First-principles data

At the DFT (PBE) level, a two-dimensional crystal of titanium ditelluride shows a mean distance to the nearest neighbour of 2.778 Å, a height between the outermost atoms of 3.494 Å, a lattice constant a of 3.741 Å and a mean distance from the Ti site to its 6 nearest neighbours of 2.778 Å.

At the DFT (PBEsol) level, Pb2FeTaO6 (space group P4/mmm) (+1.8% shear strain between [110] and [001]) (remark: not the ground state) shows a mean distance to the nearest neighbour of 2.106 Å, a shortest distance from Fe to its first shell of neighbours of 1.974 Å and a longest distance from Fe to its first shell of neighbours of 2.043 Å.

At the r2SCAN+D3(BJ) level, 1T-iridium ditelluride (under biaxial strain of +1.5% in the (11-20) plane, other dimensions fixed) shows a mean distance to the nearest neighbour of 2.663 Å, a shortest distance from Te to its first shell of neighbours of 2.663 Å and a longest distance from Te to its first shell of neighbours of 2.663 Å.

At the DFT (PBE) level, a two-dimensional crystal of zirconium(IV) sulfide (biaxial strain ε_∥ = -1%) shows a mean distance to the nearest neighbour of 2.563 Å, a height between the outermost atoms of 2.931 Å, a shortest distance from Zr to its first shell of neighbours of 2.563 Å and a longest distance from Zr to its first shell of neighbours of 2.563 Å.

At the DFT-LDA level, Pb4SnSe5 (space group I4/mmm) (+1.5% [100]/[001] shear strain) shows a mean distance to the nearest neighbour of 2.989 Å, a shortest distance from Sn to its first shell of neighbours of 2.946 Å and a longest distance from Sn to its first shell of neighbours of 3.008 Å.

At the r2SCAN meta-GGA level, MgPb4S3Se2 (space group Cm) (+3% shear strain between [001] and [010]) shows a mean distance to the nearest neighbour of 2.776 Å, a shortest distance from S to its first shell of neighbours of 2.627 Å and a longest distance from S to its first shell of neighbours of 3.200 Å.

According to DFT (PBE), CrB-type yttrium monosilicide (under biaxial strain of +2.4% in the (100) plane, other dimensions fixed) has a mean distance to the nearest neighbour of 2.773 Å, a shortest distance from Si to its first shell of neighbours of 2.558 Å and a longest distance from Si to its first shell of neighbours of 2.558 Å.

According to DFT (PBE), a two-dimensional crystal of MoReS4 (at the lattice parameters of MoReSe4) has a mean distance to the nearest neighbour of 2.403 Å, a height between the outermost atoms of 3.066 Å and a mean distance from the S site to its 3 nearest neighbours of 2.421 Å.

According to DFT (PBEsol), La2ScAlO6 (space group I4/m) (uniaxial [100] strain of +2%, laterally clamped) has a mean distance to the nearest neighbour of 2.038 Å, a shortest distance from Al to its first shell of neighbours of 1.882 Å and a longest distance from Al to its first shell of neighbours of 1.942 Å.

At the DFT (PBEsol) level, PdNiGe2 (space group Pmn2_1) (under biaxial strain of +1.5% in the (001) plane, other dimensions fixed) shows a mean distance to the nearest neighbour of 2.425 Å, a shortest distance from Ni to its first shell of neighbours of 2.433 Å and a longest distance from Ni to its first shell of neighbours of 2.950 Å.

According to DFT (PBE), NbTi2Si6 (space group C222) (uniaxial [010] strain of +1.5%, laterally clamped) has a mean distance to the nearest neighbour of 2.579 Å, a shortest distance from Si to its first shell of neighbours of 2.552 Å and a longest distance from Si to its first shell of neighbours of 3.316 Å.

According to r2SCAN meta-GGA, cubic lanthanum titanium trioxide (under biaxial strain of +2.4% in the (001) plane, other dimensions fixed) has a mean distance to the nearest neighbour of 2.157 Å, a shortest distance from La to its first shell of neighbours of 2.817 Å and a longest distance from La to its first shell of neighbours of 2.850 Å.

According to DFT (PBEsol), Rb2PtCl6 (space group Fm-3m) (on the lattice of K2PtCl6) has a mean distance to the nearest neighbour of 2.565 Å and a mean distance from the Rb site to its 12 nearest neighbours of 3.435 Å.

At the DFT (PBEsol) level, wurtzite AlAs (space group P63mc) (on the lattice of GaAs) shows a mean distance to the nearest neighbour of 2.460 Å and a mean distance from the Al site to its 4 nearest neighbours of 2.463 Å.

At the DFT (PBE) level, La2ZnMo3O10 (space group I-4m2) (at the lattice parameters of La2ZnTi3O10) shows a mean distance to the nearest neighbour of 2.021 Å and a mean distance from the Mo site to its first shell of neighbours of 1.944 Å.

At the DFT (PBE) level, ScF3 (space group R-3c) (on the lattice of InF3) shows a mean distance to the nearest neighbour of 2.037 Å and a mean distance from the Sc site to its 6 nearest neighbours of 2.037 Å.